hybrid DFT (HSE06) predicts that O vacancy near the amorphous SiO2/amorphous InGaZnO4 interface (model 2) (distance to interface 1 = 3.2 Å, in a-InGaZnO4, nearest neighbors 2 × Ga, 1 × Zn) (remark: one site in one model; a metastable level; the glass itself may hold the carrier; not converged with the cell's size; this method missed its lab check) has a Fermi level above the amorphous InGaZnO4 VBM at which charge states +1 and 0 have equal formation energy of 1.99 eV, a (+1/0) charge transition level below the CBM of amorphous InGaZnO4 of 0.63 eV, a Fermi level above the amorphous SiO2 VBM at which charge states +1 and 0 have equal formation energy of 3.45 eV and a (+1/0) charge transition level below the CBM of amorphous SiO2 of 4.02 eV.
DFT (r2SCAN) predicts that an O vacancy with added SH near the interface of amorphous Al2O3 on amorphous InGaZnO4 (0.6 Å into the amorphous Al2O3 from interface 1) (remark: one site in one model; one charge is only metastable; the glass itself may hold the carrier; the passivant doesn't stay bonded at the defect; includes a wider rearrangement of the stack; an unsure charge correction; the same calculation in HSE06 missed its lab check) has a Fermi level above the amorphous InGaZnO4 VBM at which charge states +4 and +3 have equal formation energy of 0.03 eV.